First-principles data

When a neutral B atom on Ge's site in chlorine-covered germanium (001) 2×1 surface (lateral cell area of 1.28 nm²) is calculated with r2SCAN+rVV10, the mean B-host bond distance (B in the 6th atomic layer) is 2.15 Å, the mean length of the B atom's bonds to the host (in the ninth atomic layer) is 2.14 Å and the mean length of the B atom's bonds to the host (in the top atomic layer, without that site's Cl) is 2.08 Å.